DFT results

Calculations on a neutral v_F center in F2 V1 (P4_2/mnm) (24-atom simulation cell, F-rich chemical potentials) with DFT (PBE) yield a formation energy E_f of 5.64 eV.
With DFT (PBEsol), we obtain for a (110) film of RuNiAl2 (about 10 Å thick, with Ge for the outermost Al) an average DOS within approximately ±0.2 eV of the Fermi level of 0.348 states/eV per atom.
Calculations on Ag3 Cu2 Ni3 Sn4 (P2/m) with DFT (PBE) yield an E_form of -0.01 eV atom⁻¹.
Calculations on a Ge_N center (site 2 of 6) in ordered In0.5Sc0.5N (Cm) (substituted fraction x = 1/18) with r²SCAN+D3(BJ)-ATM (remark: doubtful: it includes the strain energy of another functional's geometry) yield a substitutional energy of 4.09 eV.
With DFT (PBEsol), we obtain for the (110) surface of rock salt TaC (Fm-3m) (14.1 Å thick) a surface energy per unit area of 3.61 J/m^2. In experiments on TaC (phase not stated), the mean surface energy is 1.29 J/m² (1373 K).
With r2SCAN meta-GGA, we obtain for ordered Na0.5Li0.5MgF3 (Amm2) an electron effective mass m* of 0.58 m_0.
With PBE+rVV10L, we obtain for the (11-20) surface of C3 Si1 (R3m) (7.1 Å thick) a work function Φ of 5.06 eV.
Calculations on B3 N1 P2 (Cmc2_1) with DFT (PBEsol) yield a theoretical largest gap near EF of 1.597 eV and a theoretical energy separation between the highest filled and lowest empty states of 1.597 eV.
With DFT-LDA, we obtain for Al2 N4 Sc1 Y1 (I-4m2) (remark: doubtful) an electron effective mass m* of 0.35 m_0.
Calculations on the (010) surface of Ag1 F4 H2 Na1 (C2/m) (8.8 Å thick) with HSEsol yield a valence band maximum below the vacuum level of 7.22 eV.
Calculations on Cd1 Hg1 Te3 Zn1 (Cm) with HSE06@PBE yield a theoretical direct gap Eg,dir of 0.872 eV.
With SevenNet-l3i5 (machine-learned potential), we obtain for the (10-10) surface of wurtzite InAs (P63mc) (11.2 Å film) a surface energy per unit area of 0.42 J/m^2. Experimentally, InAs (F-43m) has a surface energy of 0.43 J/m² (single crystal, (110) face, indentation).
With DFT (PBEsol), we obtain for the (100) surface of orthorhombic PtSi (Pnma) (11.2 Å thick) an average DOS within approximately ±0.2 eV of the Fermi level of 0.282 states/eV per atom.
With PBE+D3(BJ), we obtain for a neutral Sn_i center in Hf1 S2 Se2 Sn1 (P2/m) (supercell of 24 atoms) a largest displacement of a host atom of 0.447 angstrom.
Calculations on the (110) surface of In (Im-3m) (13.1 Å film) with PW91 yield a work function Φ of 3.89 eV. Experiment gives In (tetragonal, I4/mmm) a work function of 4.12 eV.
Calculations on the (110) surface of Ge1 Mo1 Si1 (I4mm) (11.6 Å thick) with r2SCAN meta-GGA yield a surface energy per unit area of 2.07 J/m^2.
Calculations on a neutral V_Te center (next to 3 W) in ordered W0.5Mo0.5Te2 (P-6m2) (supercell of 24 atoms) with rVV10 yield a mean outward displacement of first-shell atoms from the defect site of -0.227 angstrom and a largest displacement of a host atom of 0.279 angstrom.
Calculations on the (100) surface of Ag3 Mg1 (I4/mmm) (6.1 Å thick) with PET-OMAD-S (machine-learned potential) yield a surface energy per unit area of 1.14 J/m^2.
Calculations on the (11-20) surface of C2 Si1 Ti1 (P6_3mc) (8.0 Å thick) with DFT (PBEsol) yield an E_vac − E_CBM of 3.50 eV.
With r²SCAN+rVV10, we obtain for a sheet of GeBi2Te4 (R-3m) (1 layer) (remark: doubtful: it includes the strain energy of another functional's geometry) an E_form of -0.16 eV atom⁻¹.
With DFT (PBE), we obtain for an O_N center (site 1 of 6) in Ga5 In1 N6 (Cm) (substituted fraction x = 1/18) a substitutional energy of -1.61 eV.
Calculations on a neutral Hf_Ti center (site 2 of 2) in Hf1 Si8 Ti2 W1 (Pm) (supercell of 24 atoms) with DFT (PBE) yield an average DOS within approximately ±0.4 eV of the Fermi level of 0.385 states/eV per atom.
With PET-OMAD-S (machine-learned potential), we obtain for ordered Cd0.8Zn0.2S (Cm) a bulk modulus of 62 GPa.
Calculations on Ni2Cu5 (C2/m) with DFT (PBEsol) yield a V/N of 11.0 Å3/atom.